Calculated properties

| Compound | System | Functional | Remark | Result |
|---|---|---|---|---|
| bare ruthenium(0001) | reaction Hf(NMe2)4 → C8H23HfN4* + H* (by C-H scission; Hf(NMe2)4 = tetrakis(dimethylamido)hafnium) at a full inhibitor layer of ethanethiol (bound by EtSH → C2H5S* + ½ H2; 6.3 per nm²), 1.57 nm² cell, gas at 10 Pa | transition-state theory on r²SCAN+rVV10 | not checked against measurements; a product has no bond to the surface, and might desorb; assumes that the H is carried off; with estimated vibrations | log10 of the net rate per site in s⁻¹ at 150 °C, ignoring competing reactions -30.7; log10 of the net rate per site in s⁻¹ at 250 °C, ignoring competing reactions -26.1; log10 of the net rate per site in s⁻¹ at 350 °C, ignoring competing reactions -23.0 |
| first intermediate in the aqueous cleavage of the Si-N bond of Si(NH2)2(OH)-NHSiH3 (a cluster model of silicon nitride) by F⁻ with NH4⁺ | 3 further explicit waters, etchant at 1 mol/L, its parts already together, associative path; at this point: adduct | ωB97M-V/SMD//B3LYP-D4 | - | Wiberg bond index (WBI) for the Si-N bond to the departing group 0.74; IAO partial charge of the central Si 1.78 e; leaving-nitrogen IAO charge -1.18 e; new-bond Si–F Wiberg index 0.39 |
| the gas-phase ion-pair formation e⁻ + Y(tBu)Cl2 → YCl2⁻ + tBu⁺ + e⁻ | - | r²SCAN-D4//ωB97X-D3(BJ) | not checked against measurements | thermochemical onset at 0 K 7.91 eV |
| amorphous indium gallium zinc oxide (In:Ga:Zn = 3:1:2 in atomic ratio) with interstitial oxygen | at a site where it rests at charge 0 as a peroxide ion, with O bonded to In at 2.15 Å, In at 2.17 Å, and O bonded to Zn at 2.00 Å, In at 2.26 Å | HSE06 (relaxed in HSE06) | a learned potential made the glass; not checked against measurements, and a related check on crystals missed; the RPA puts such levels lower in energy; one site in one model | (0/2-) level's depth below the conduction band minimum 0.91 eV |
| amorphous InGaZnO4 (a-InGaZnO4) | Ga atom (bonded to 5 O; 3.56 Å from the defect) at interstitial H (charge -1; as H on metal; nearest metals Zn at 1.6 Å, Zn at 1.7 Å, In at 3.2 Å, In at 3.2 Å and Ga at 3.3 Å) | r²SCAN | not checked against measurements; a learned potential made the glass; usually not the lowest form at this charge; without the cell's charged background, about 0.2 eV higher per unit of positive charge; with the core hole its sign may differ | ΔE_B(Ga 1s, initial state) with respect to the pristine-film Ga average -0.09 eV; initial-state chemical shift of the Ga 1s XPS binding energy from the same atom's defect-free value -0.13 eV |
| process MoHCl3(g) + e⁻ → MoHCl2(g) + Cl⁺(g) + 2e⁻ | - | r²SCAN-D4//ωB97X-D3(BJ) | not checked against measurements | thermochemical onset at 0 K 17.09 eV |
| gas-phase dissociative ionization e⁻ + TiCp(OMe)2 → Ti(OMe)2⁺ + Cp + 2 e⁻ | - | r²SCAN-D4//ωB97X-D3(BJ) | not checked against measurements | thermochemical onset at 0 K 10.33 eV |
| Si dangling bond with mixed back-bonding (two C, one N) near nitrided-SiO2-covered 4H-SiC(11-20) | 0.6 Å into the 4H-SiC from interface 2, total charge 0, reaction: Si• + NH3 → Si-NH2 + H | HSE06 + transition-state theory with a kT/h prefactor | one path at one site in one model; the bonds that change differ from those named; an end point may not be fully relaxed; not checked against measurements | lg(k_f/s⁻¹), ZPE-corrected, at 125 °C -7.0; lg(k_f/s⁻¹), ZPE-corrected, at 400 °C 1.3; log10 of the backward rate constant in s⁻¹, including ZPE correction, at 125 °C 4.9; log10 of the backward rate constant in s⁻¹, including ZPE correction, at 400 °C 8.4 |
| wurtzite AlN with Zr on 18.8% of the cation sites and compensating vacancies on 6.25% of the cation sites | stress-free, one quasi-random Al36Zr9N48 cell | HSE06 | the same calculation in r2SCAN+rVV10 missed its lab check | k_t^2 9.9 % |
| aqueous one-electron redox couple [VO(OH)(H2O)4]⁺, H⁺/[V(OH)2(H2O)4]⁺ | - | r²SCAN-D4/SMD//B3LYP-D4 with no outer waters | the same calculation in ωB97M-V/SMD missed its lab check; the method's mean absolute error on like measurements is 0.26 V | standard-state reduction potential referenced to SHE 0.08 V |
| gas-phase dissociation InF3(OMe2) → InF2(OMe2) + F | - | ωB97M-V//ωB97X-D3(BJ) | not checked against measurements | bond dissociation energy at 0 K 4.72 eV |
| Al- and Nb-codoped o-HfO2 (Pca2₁), Al at 6.25% and Nb at 6.25% of the cation sublattice | stress-free, one quasi-random Hf28Al2Nb2O64 cell, single domain, axis 1 the long one and 3 along the polarization as counted from fluorite | HSE06 | not checked against measurements | piezo coefficient d33 -2.1 pm/V; piezo coefficient d31 -10.2 pm/V; piezo coefficient d32 -1.1 pm/V; piezo coefficient d15 -8.8 pm/V; piezo coefficient d24 6.3 pm/V; thin-film piezoelectric coefficient d33,f along c, substrate-clamped -4.20 pm/V |